- a Si dangling bond (backed by three O) near the interface of SiO2 on Si0.75Ge0.25(001) strained to Si, 3.6 Å into the amorphous SiO2 from interface 2, total charge 0, reaction: Si-H + HF → Si-F + H2: RPBE + transition-state theory with a kT/h prefactor (remark: one path at one site in one model; not checked against measurements) order of magnitude, log10(k/s⁻¹), of the forward rate with zero-point vibrational energy correction at 125 °C -4.9, order of magnitude, log10(k/s⁻¹), of the forward rate with zero-point vibrational energy correction at 400 °C 2.6
- carbon dangling bond (C on a top-layer Si site, with three C neighbors) near the interface between SiO$_{2}$ and the polar faces of 4H-SiC (model 4), 0.9 Å into the 4H-SiC from interface 1, the Si face, (0001), of 4H-SiC against SiO2, total charge -1, reaction: C-H + H in a bond of the channel → bare C + H2: HISS + transition-state theory with a kT/h prefactor (remark: one path at one site in one model; the bonds that change differ from those named; the same calculation in HSE06 missed its lab check) order of magnitude, log10(k/s⁻¹), of the forward rate with zero-point vibrational energy correction at 125 °C -9.3, order of magnitude, log10(k/s⁻¹), of the forward rate with zero-point vibrational energy correction at 400 °C 0.0, log10 of the reverse-reaction rate per second with zero-point vibrational energy correction, 125 °C 7.2, log10 of the reverse-reaction rate per second with zero-point vibrational energy correction, 400 °C 9.8
- intact In–O bond near the amorphous SiO$_{2}$/amorphous InGaZnO$_{4}$ interface, 1.8 Å into the amorphous InGaZnO4 from interface 1, total charge 0, reaction: In-O + H2 → In-H + H-O: HSE06 + transition-state theory with a kT/h prefactor (remark: one path at one site in one model; not checked against measurements) order of magnitude, log10(k/s⁻¹), of the forward rate with zero-point vibrational energy correction at 125 °C 10.0, order of magnitude, log10(k/s⁻¹), of the forward rate with zero-point vibrational energy correction at 400 °C 11.4
- intact Al–O bond near the amorphous Al$_{2}$O$_{3}$/amorphous InGa$_{3}$Zn$_{2}$O$_{8}$ interface, 0.8 Å into the amorphous Al2O3 from interface 2, total charge 0, reaction: Al-O + H2 → Al-H + H-O: r2SCAN+rVV10 + transition-state theory with a kT/h prefactor (remark: one path at one site in one model; not checked against measurements) order of magnitude, log10(k/s⁻¹), of the forward rate with zero-point vibrational energy correction at 125 °C 9.8, order of magnitude, log10(k/s⁻¹), of the forward rate with zero-point vibrational energy correction at 400 °C 11.3
- regular Ga-O bond near the interface of amorphous Al2O3 on β-Ga2O3(-201), 1.8 Å into the β-Ga2O3 from interface 1, total charge 0, reaction: Ga-O + H2 → Ga-H + H-O: r2SCAN+rVV10 + transition-state theory with a kT/h prefactor (remark: one path at one site in one model; an end point may not be fully relaxed; the reactants have a lower arrangement; not checked against measurements) order of magnitude, log10(k/s⁻¹), of the forward rate with zero-point vibrational energy correction at 125 °C -1.0, order of magnitude, log10(k/s⁻¹), of the forward rate with zero-point vibrational energy correction at 400 °C 4.9
- SiO$_{2}$/Si(001) (model 2), Si dangling bond (backed by three Si, a model of the Pb1 centre) near the interface, 1.1 Å into the Si from interface 2, total charge 0, reaction: Si• + H2 → Si-H + H: HSE06 + transition-state theory with a kT/h prefactor (remark: one path at one site in one model; the released atom ends up bonded, not free; this method missed its lab check) order of magnitude, log10(k/s⁻¹), of the forward rate with zero-point vibrational energy correction at 125 °C 1.3, order of magnitude, log10(k/s⁻¹), of the forward rate with zero-point vibrational energy correction at 400 °C 6.3, log10 of the reverse-reaction rate per second with zero-point vibrational energy correction, 125 °C 6.2, log10 of the reverse-reaction rate per second with zero-point vibrational energy correction, 400 °C 9.2
- V_O near an interface of HfO$_{2}$/SiO$_{2}$/Si(110), 0.3 Å into the amorphous SiO2 from interface 1, the upper (110) face of Si against SiO2, total charge 0, reaction: Si-Si + H2 → Si-H + H-Si: r2SCAN+rVV10 + transition-state theory with a kT/h prefactor (remark: one path at one site in one model; not checked against measurements) order of magnitude, log10(k/s⁻¹), of the forward rate with zero-point vibrational energy correction at 125 °C -2.5, order of magnitude, log10(k/s⁻¹), of the forward rate with zero-point vibrational energy correction at 400 °C 4.0, log10 of the reverse-reaction rate per second with zero-point vibrational energy correction, 125 °C -15.5, log10 of the reverse-reaction rate per second with zero-point vibrational energy correction, 400 °C -3.7
- intact Ga–O bond near the amorphous Al$_{2}$O$_{3}$/amorphous InGaZnO$_{4}$ interface, 2.3 Å into the amorphous InGaZnO4 from interface 1, total charge 0, reaction: among the atoms of Ga-O + H2, a step that breaks Ga-O, In-O, In-O, In-O, Zn-O, Zn-O, Zn-O, O-Al and H-H and forms In-O, In-O, Zn-O, Zn-H, Zn-O, O-H and O-Al: HSE06 + transition-state theory with a kT/h prefactor (remark: one path at one site in one model; a more direct path may be much lower; may include a change elsewhere in the stack; not checked against measurements) order of magnitude, log10(k/s⁻¹), of the forward rate with zero-point vibrational energy correction at 125 °C 1.3, order of magnitude, log10(k/s⁻¹), of the forward rate with zero-point vibrational energy correction at 400 °C 6.3, log10 of the reverse-reaction rate per second with zero-point vibrational energy correction, 125 °C 8.7, log10 of the reverse-reaction rate per second with zero-point vibrational energy correction, 400 °C 10.7